With r2SCAN+rVV10//rev-vdW-DF2, we obtain for HF* dissociation into F* and H* on CO-covered Ru(0001) (CO coverage 3.9 nm⁻²) (surface cell area 1.02 nm²) (remark: the same calculation in rev-vdW-DF2 missed its lab check on clean surfaces' barriers) an intrinsic activation energy of the surface step, from the adsorbed reactant of 0.55 eV and an activation barrier for the back reaction starting from separately adsorbed products of 1.26 eV.

Calculations on the loss of one Br atom from adsorbed SiBr3 to the Mo(321) surface, leaving SiBr2* and Br* with optB88-vdW//rev-vdW-DF2 (remark: the same calculation in rev-vdW-DF2 missed its lab check; a reactant or product has no intact minimum; further bonds break past the saddle) yield an intrinsic activation energy of the surface step, from the adsorbed reactant of 0.08 eV.